Computed values

Crystal; Space group; Method; Result; experiment
CsLi2In2Sn2; R-3m, no. 166; DFT-r2SCAN; magnetic moment 0.0 μB per atom; -
4H-germanium; P63/mmc, no. 194; r2SCAN+rVV10; bulk modulus 74 GPa; Ge (Fd-3m): bulk modulus = 77.2 GPa (isothermal)
NaBeSb; P63/mmc; a fit to the RPA's screening (on r2SCAN's bands); inverse range of the screening 1.10 Å⁻¹; -
KAgPO4; Pccm, no. 49; DFT-r2SCAN; "largest atomic moment 0.38 μB; magnetisation 0.00 T; lead of parallel spins over the best other order -59 meV per magnetic atom"; -